r²SCAN run on intermetallic ZrNiPdAl (space group P-3m1) finished: absolute value of the nuclear quadrupole coupling constant of nickel = 4.30 MHz, highest pure quadrupole resonance frequency of nickel = 2.15 MHz, principal EFG component Vzz at the Pd site = -6.97 ×10²¹ V/m², EFG asymmetry parameter η at the Pd site = 0.00, absolute value of the nuclear quadrupole coupling constant of palladium = 111 MHz, highest pure quadrupole resonance frequency of palladium = 33.3 MHz
r²SCAN run on hafnium titanium niobium nitride Hf2TiNbN (space group P4/mmm) finished: first-neighbor distance r(Ti–N) = 2.04 Å, first-neighbor distance r(Hf–N) = 2.25 Å, first-neighbor distance r(Hf–Nb) = 3.04 Å
r²SCAN run on Sr2Ga3Al5 (space group P-4m2) finished: occupation n_4s per Ga atom = 1.1, centre of gravity of the occupied Ga 4s states with respect to the Fermi energy = -6.90 eV, occupation n_4p per Ga atom = 2.4, centre of gravity of the occupied Ga 4p states with respect to the Fermi energy = -3.30 eV, occupation n_3p per Al atom = 2.3, centre of gravity of the occupied Al 3p states with respect to the Fermi energy = -3.34 eV
r²SCAN run on intermetallic MgPt2Sn2 (space group Pmmn) finished: real permittivity ε′ at 633 nm = -8.3, Im(ε) at 633 nm = 19
r²SCAN run on RbThBS4 (space group P2_1/m) finished: energy above the convex hull = 15 meV per atom, crystal binding energy relative to isolated atoms = 5.09 eV/atom, ρ = 4.46 g cm⁻³, DFT+SOC formation energy = -1.561 eV/atom
r²SCAN run on MnRhAs6 (space group C2/m) finished: ΔHf = -0.32 eV/atom
r²SCAN run on intermetallic SrAg3Al (space group Cmcm) finished: occupation n_4d per Ag atom = 9.8, centre of gravity of the occupied Ag 4d states with respect to the Fermi energy = -5.13 eV, occupation n_3p per Al atom = 2.8, centre of gravity of the occupied Al 3p states with respect to the Fermi energy = -3.06 eV
r²SCAN run on Mg3Ag4 (space group R-3) finished: occupation n_4d per Ag atom = 9.9, centre of gravity of the occupied Ag 4d states with respect to the Fermi energy = -5.25 eV
r²SCAN run on YbAl2C2 (space group P-3m1) finished: magnetization = 0.025 T, spin polarisation P(EF) = -82 %
r²SCAN run on iridium zinc germanide Ir6Zn5Ge (space group Cmmm) finished: Bader partial charge averaged over Ir sites = -0.66 e, Bader partial charge averaged over Zn sites = 0.63 e, Bader partial charge averaged over Ge sites = 0.77 e
r²SCAN run on europium gadolinium beryllium oxide EuGd2BeO5 (space group P2_1/c) finished: K0 = 152 GPa
r²SCAN run on SrSnF6 (space group R-3) finished: energy above the convex hull = 16 meV per atom, crystal binding energy relative to isolated atoms = 4.61 eV/atom, ρ = 3.33 g cm⁻³, DFT+SOC formation energy = -3.316 eV/atom
r2SCAN with spin–orbit coupling run on sodium barium actinium telluride NaBa2AcTe4 (space group P2/m) finished: energy separation of the spin-split valence bands = 0.00 meV, spin-splitting parameter α of the valence band = 0.00 eV Å, spin splitting ΔCB = 0.00 meV, conduction-band spin-splitting coefficient α = 0.00 eV Å
r²SCAN run on ScCuAuGa (space group F-43m) finished: shear elastic modulus = 19.8 GPa, Young's modulus = 56.2 GPa, Poisson coefficient = 0.42, ρ = 9.65 g cm⁻³, bulk modulus = 121 GPa, universal elastic anisotropy (AU) = 4.5
r²SCAN run on AgAsSe2 (space group R-3m) finished: K0 = 71 GPa
r2SCAN+U+rVV10 run on Mn2Sb3O6Cl (space group P2/c) finished: occupation n_2p per O atom = 5.1, VBM-referenced center of mass of the occupied O 2p partial DOS = -3.95 eV, occupation n_3p per Cl atom = 5.6, VBM-referenced center of mass of the occupied Cl 3p partial DOS = -3.24 eV
r2SCAN+rVV10 run on C10H12CuN8O (space group P-1) finished: occupation n_3d per Cu atom = 9.3, VBM-referenced center of mass of the occupied Cu 3d partial DOS = -2.16 eV, occupation n_2p per C atom = 2.9, VBM-referenced center of mass of the occupied C 2p partial DOS = -5.76 eV, occupation n_2p per O atom = 5.1, VBM-referenced center of mass of the occupied O 2p partial DOS = -4.59 eV
r²SCAN run on intermetallic MgHf2Ga9 (space group P4/mmm) finished: real permittivity ε′ at 633 nm = -14, Im(ε) at 633 nm = 30
r²SCAN run on La3CF5 (space group C2/c) finished: energy above the convex hull = 0.0 meV per atom, crystal binding energy relative to isolated atoms = 6.08 eV/atom, ρ = 5.62 g cm⁻³
HSE run on vanadium molybdenum sulfide VMo2S4 (space group C2/m) finished: calculated bandgap energy = 0.83 eV
HSE run on calcium platinum oxide Ca2Pt2O7 (space group Fd-3m) finished: calculated bandgap energy = 0.00 eV
r²SCAN run on intermetallic ZrMoFe4 (space group F-43m) finished: site-projected magnetic moment of Zr = -0.32 μB, site-projected magnetic moment of Mo = 0.40 μB, site-projected magnetic moment of Fe = 2.61 μB
r²SCAN run on magnesium cobalt silicide Mg6Co16Si7 (space group Fm-3m) finished: ħω_p = 1.30 eV, Fermi velocity vF (rms) = 1.12 ×10⁵ m/s, electrical resistivity times electron MFP = 36.1 ×10⁻¹⁶ Ω m²
r2SCAN+rVV10 run on C4H4Br2CuN8O6 (space group P2_1/c) finished: B/G ratio = 1.80, longitudinal speed of sound = 4.46 km s⁻¹, transverse wave speed cT = 2.52 km s⁻¹, vm = 2.80 km s⁻¹, θD = 370 K, minimum lattice thermal conductivity = 1.0 W/(m·K)